Tl2O, two-dimensional (2D) nanosheet, -3% in-plane biaxial strain
functional: DFT-r2SCAN
energy relative to the unstrained cell: 11.97 meV/atom
mean in-plane stress, positive in tension: -1.756 N/m

In3NAs2 in Imm2, (001) biaxial strain, ε = +3%
functional: DFT-PBEsol
energy relative to the unstrained cell: 9.482 meV/atom
mean in-plane stress, positive in tension: 2.189 GPa

MnO2 in P4_2nm, (001) biaxial strain, ε = +1.5%
functional: PET-OMat-S (machine-learned potential)
energy relative to the unstrained cell: 4.452 meV/atom
mean in-plane stress, positive in tension: 4.748 GPa

CuPt-ordered In2PAs, (0001) in-plane biaxial strain of +2%, no out-of-plane cell relaxation
functional: MACE-MPA-0 (machine-learned potential)
energy relative to the unstrained cell: 9.597 meV/atom
mean in-plane stress, positive in tension: 2.611 GPa

V2MnCoAs2 in R3m, (11-20) biaxial strain, ε = -3%
functional: PET-OMat-S (machine-learned potential)
energy relative to the unstrained cell: 25.56 meV/atom
mean in-plane stress, positive in tension: -10.28 GPa

Ga3AlAs4 in Cm, (001) biaxial strain, ε = +0.5%
functional: MACE-MPA-0 (machine-learned potential)
energy relative to the unstrained cell: 0.401 meV/atom
mean in-plane stress, positive in tension: 0.541 GPa

CsAu3Se2 in P-3m1, (10-10) biaxial strain, ε = -2.25%
functional: DFT-PBEsol
energy relative to the unstrained cell: 1.472 meV/atom
mean in-plane stress, positive in tension: -0.371 GPa

Hg2SSe in Cm, (010) biaxial strain, ε = +2.4%
functional: Stillinger-Weber (force field)
energy relative to the unstrained cell: 8.423 meV/atom
mean in-plane stress, positive in tension: 2.094 GPa

FeCoB2 in Pmn21, +3% uniaxial strain along [010], other dimensions held
functional: CHGNet 0.3.0 (machine-learned potential)
energy relative to the unstrained cell: 6.229 meV/atom
uniaxial stress, positive in tension: 7.948 GPa

ZrO2 in P4_2/nmc, (001) biaxial strain, ε = +1.2%
functional: rigid-ion Morse (force field)
remark: doubtful
energy relative to the unstrained cell: 7.198 meV/atom
mean in-plane stress, positive in tension: 8.550 GPa

GeS, two-dimensional (2D) nanosheet, +1.2% in-plane uniaxial strain perpendicular to the shortest lattice vector
functional: DFT-PBEsol
energy relative to the unstrained cell: 0.170 meV/atom
uniaxial stress, positive in tension: 0.134 N/m

wurtzite LiF in P6_3mc, (11-20) biaxial strain, ε = -2%
functional: WC
energy relative to the unstrained cell: 1.628 meV/atom
mean in-plane stress, positive in tension: -1.012 GPa

Ti2Ni2GeSi in P2_1/m, (010) in-plane biaxial strain of +1%, no out-of-plane cell relaxation
functional: DFT-PBEsol
energy relative to the unstrained cell: 3.168 meV/atom
mean in-plane stress, positive in tension: 3.888 GPa

BN in F-43m, -3% uniaxial strain along [111]
functional: DFT-PBEsol
energy relative to the unstrained cell: 17.96 meV/atom
uniaxial stress, positive in tension: -32.05 GPa

chalcopyrite MgSiN2 in I-42d, +1.6% uniaxial strain along [001]
functional: DFT-HSE06
remark: doubtful: it includes the strain energy of another functional's geometry
energy relative to the unstrained cell: 1.975 meV/atom

vacancy-ordered double perovskite Rb2SnCl6 in Fm-3m, +1.5% uniaxial deformation along [110]
functional: DFT-PBEsol
energy relative to the unstrained cell: 0.337 meV/atom
uniaxial stress, positive in tension: 0.242 GPa